Calculations on the reaction SiHCl3(g) → SiHCl2* + Cl* (dissociative adsorption; SiHCl2 goes to the Sn atom and Cl to the Si atom) at the two atoms of one dimer (bare Si and bare Sn) on otherwise H-covered Si(001) with a (2×1) reconstruction (in-plane supercell area 2.36 nm²) with r²SCAN+rVV10 yield a TS distance between the Si and Sn atoms that become bonded of 3.04 angstrom, a TS distance between the Cl and Si atoms that become bonded of 2.30 angstrom, a TS bond length of the Si–Cl bond that is cleaved of 2.27 angstrom and a lower bound on the TS imaginary frequency of 91 cm^-1.